Calculations on Pt6CrV (space group No. 187) with r2SCAN yield an average V Bader charge of 1.43 e, an average Cr Bader charge of 1.18 e and an average Pt Bader charge of -0.44 e.
Calculations on C14H10F6N2 (space group P-1) with r2SCAN+rVV10 yield an average C Bader charge of 0.42 e, an average H Bader charge of 0.05 e, an average N Bader charge of -1.22 e and an average F Bader charge of -0.67 e.
Calculations on BiCa4SbS (space group No. 107) with r2SCAN+rVV10 yield an average Ca Bader charge of 1.43 e, an average Bi Bader charge of -2.04 e, an average Sb Bader charge of -2.09 e and an average S Bader charge of -1.58 e.
With r2SCAN, we obtain for SnPd6Ba2As (space group No. 166) an average Ba Bader charge of 1.35 e, an average Pd Bader charge of -0.49 e, an average Sn Bader charge of 0.40 e and an average As Bader charge of -0.17 e.
With r2SCAN+rVV10, we obtain for SnTeSe (space group No. 62) an average Sn Bader charge of 0.93 e, an average Te Bader charge of -0.14 e and an average Se Bader charge of -0.79 e.
With r2SCAN+rVV10, we obtain for Tl3NpSn2Te6 (space group C2/m) an average Tl Bader charge of 0.45 e, an average Np Bader charge of 1.64 e, an average Sn Bader charge of 0.76 e and an average Te Bader charge of -0.75 e.
With r2SCAN, we obtain for Ni2Ca5As (space group No. 140) an average Ca Bader charge of 1.25 e, an average Ni Bader charge of -1.97 e and an average As Bader charge of -2.29 e.
With r2SCAN, we obtain for MgAg4Ga2 (space group I4/mmm) an average Mg Bader charge of 1.53 e, an average Ag Bader charge of -0.47 e and an average Ga Bader charge of 0.18 e.
With r2SCAN, we obtain for Nd2W2O7(TeO3)2 (space group P-1) an average Nd Bader charge of 2.34 e, an average W Bader charge of 3.07 e, an average Te Bader charge of 2.39 e and an average O Bader charge of -1.20 e.
Calculations on Sn3Y10As3 (space group No. 189) with r2SCAN yield an average Y Bader charge of 1.36 e, an average Sn Bader charge of -2.29 e and an average As Bader charge of -2.08 e.
Calculations on ScK2Cl5 (space group No. 62) with r2SCAN+rVV10 yield an average K Bader charge of 0.88 e, an average Sc Bader charge of 2.00 e and an average Cl Bader charge of -0.75 e.
Calculations on AgAs (space group No. 19) with r2SCAN yield an average Ag Bader charge of 0.13 e and an average As Bader charge of -0.13 e.
Calculations on Co8HfY3 (space group No. 160) with r2SCAN yield an average Y Bader charge of 1.45 e, an average Hf Bader charge of 1.36 e and an average Co Bader charge of -0.71 e.
With r2SCAN+rVV10, we obtain for PaY2Li2Se6 (space group No. 12) an average Li Bader charge of 0.91 e, an average Y Bader charge of 1.95 e, an average Pa Bader charge of 2.10 e and an average Se Bader charge of -1.30 e.
Calculations on Al2O3 (space group No. 13) with r2SCAN yield an average Al Bader charge of 2.58 e and an average O Bader charge of -1.72 e.
With r2SCAN, we obtain for HfBiSbO6 (space group No. 163) an average Bi Bader charge of 2.10 e, an average Hf Bader charge of 2.71 e, an average Sb Bader charge of 3.05 e and an average O Bader charge of -1.31 e.
With r2SCAN, we obtain for AgMgCr2O8 (space group C2/m) an average Ag Bader charge of 1.15 e, an average Mg Bader charge of 1.78 e, an average Cr Bader charge of 2.20 e and an average O Bader charge of -0.92 e.
Calculations on MnPbCaSe3 (space group No. 63) with r2SCAN+rVV10 yield an average Ca Bader charge of 1.48 e, an average Pb Bader charge of 1.03 e, an average Mn Bader charge of 0.99 e and an average Se Bader charge of -1.17 e.
With r2SCAN+rVV10, we obtain for Ag2TlIBr2 (space group No. 11) an average Tl Bader charge of 0.70 e, an average Ag Bader charge of 0.36 e, an average I Bader charge of -0.30 e and an average Br Bader charge of -0.56 e.
Calculations on AlRhCa (space group No. 57) with r2SCAN yield an average Ca Bader charge of 1.33 e, an average Rh Bader charge of -2.65 e and an average Al Bader charge of 1.32 e.
With r2SCAN, we obtain for Ga2V5Ge (space group No. 140) an average V Bader charge of 0.67 e, an average Ga Bader charge of -0.96 e and an average Ge Bader charge of -1.41 e.
Calculations on MnCo3Pt4 (space group Pmma) with r2SCAN yield an average Mn Bader charge of 0.99 e, an average Co Bader charge of 0.54 e and an average Pt Bader charge of -0.65 e.
Calculations on In4PtYb (space group No. 63) with r2SCAN yield an average Yb Bader charge of 1.39 e, an average Pt Bader charge of -1.52 e and an average In Bader charge of 0.03 e.
With r2SCAN, we obtain for TcLiO4 (space group No. 2) an average Li Bader charge of 0.92 e, an average Tc Bader charge of 2.63 e and an average O Bader charge of -0.89 e.